compound  space group  method  electron effective mass m* [m_0]
2H-WS2  P63/mmc  r2SCAN+rVV10  0.56
NaLi2IrCl6  R3, #146  DFT-r2SCAN  5.20
isokite (CaMg(PO4)F)  -  DFT-r2SCAN  0.52
Cs4CeO4  C2/m  r2SCAN+rVV10  20.00
Lu5As2O10Cl  C2/m, #12  DFT-r2SCAN  1.70
Li5NbO5  C2/c  DFT-r2SCAN  1.10
lead pyroarsenate  C2/m, #12  DFT-r2SCAN  0.50
orthorhombic beryllium silicon nitride  Pna21, #33  DFT-r2SCAN  0.49